Simulation summary

## InAl5N3P3 in P1
DFT (PBEsol) results
lattice parameter a: 3.484 angstrom
unit-cell parameter b: 6.728 angstrom
unit-cell parameter c: 8.583 angstrom
density ρ: 3.428 g/cm3
mean nearest-neighbour (NN) spacing: 2.076 angstrom
In–neighbour distance averaged over the 4 closest atoms: 2.326 angstrom

## phosphorus (P), substitutional Ge (Ge_P) in a sheet, 1 out of 32
r2SCAN meta-GGA results
lattice parameter a: 3.290 angstrom
thickness between the outermost atoms: 1.310 angstrom
doped-site bond distance d_avg, averaged over the 3 nearest neighbours: 2.321 angstrom
relative variation of the area per atom: 1.380 %